| Formula | Space group | Functional | Remark | Magnetic moment [μ_B/atom] |
|---|---|---|---|---|
| tetragonal CuGa5Ti2 | P4/mmm, #123 | r2SCAN | - | 0.00 |
| orthorhombic PbPtRuTh2 | Pmc2_1, #26 | r2SCAN | - | 0.00 |
| NaCaAs | F-43m | r²SCAN+rVV10 | - | 0.00 |
| Ca3Y2O6 | C2 | r2SCAN | - | 0.00 |
| tetragonal I4PdRb2 | P4/mmm, #123 | r²SCAN+rVV10 | - | 0.00 |
| tetragonal N2S2Tb2Ti | I4/mmm, #139 | r2SCAN | 4f moments left out | 0.00 |
| rhombohedral CaF6Si | R-3, #148 | HSE06+D3 | - | 0.00 |
| hexagonal Al4NNaO6Ra | P6_3mc, #186 | PBEsol | - | 0.00 |
| rhombohedral O7PbV2 | R-3, #148 | r²SCAN+rVV10 | - | 0.00 |
| orthorhombic Ac2HgPd2 | Pmmn, #59 | r²SCAN+rVV10 | - | 0.00 |
| orthorhombic Al2O6ScY | Pmc2_1, #26 | r2SCAN | - | 0.00 |
| monoclinic NaO2Y | C2/c, #15 | r2SCAN | - | 0.00 |
| trigonal O6PbSn2 | P-31m, #162 | r²SCAN+rVV10 | - | 0.00 |
| tetragonal BeGa2Se4 | I-4, #82 | r2SCAN | - | 0.00 |
| Zr2Ga3Sb | Pmma | r2SCAN | - | 0.00 |
| orthorhombic CdPt2Sr2 | Immm, #71 | r2SCAN | - | 0.00 |